HSE06-D3(BJ)//r²SCAN+rVV10 predicts that the reaction O-AlEt2* + H2O2 → O-AlEt(OOH)* + C2H6 (co-reactant's ligand exchange; following O-H* + AlEt3 → O-AlEt2* + C2H6; the grafted Al is bonded to one O and one OH of the surface) on SiO2(101) (α-cristobalite, 4.9 single silanols/nm²) (lateral cell size 1.63 nm²) (remark: not checked against measurements; includes a rearrangement of the surface) has an adsorption energy before reaction (negative if bound) of -0.89 eV. r²SCAN+rVV10 predicts that the etch step (*Si)2SiBr2 + HCl(g) → (*Si)SiBr2Cl + *SiH (HCl breaking the Si-Si back bond; once the site has reacted with 1 Br2) on silicon (100) surface in the 2×1 reconstruction with one bromine atom at each end of every dimer (1.18 nm² slab model) (remark: not checked against measurements; includes the strain of a crowded layer; one ligand starts as a bridge to another atom) has an adsorption energy before reaction (negative if bound) of -0.22 eV, a reaction energy (from the separated reactants to the product) of 0.26 eV and a reaction energy (from the separated reactants to the product, at the best site found) of -0.67 eV. r²SCAN+rVV10 predicts that the reaction SiH2Br2(g) → SiH2Br* + Br* (dissociative adsorption; SiH2Br goes to the Ge rest atom and Br to the Ge adatom) at an adatom and the nearest rest atom (bare Ge and bare Ge) on clean adatom-covered Ge(111)-(2×2) surface (lateral cell area of 1.66 nm²) (remark: not checked against measurements) has an adsorption energy before reaction (negative if bound) of -0.44 eV and a reaction energy (from the separated reactants to the product) of -1.31 eV.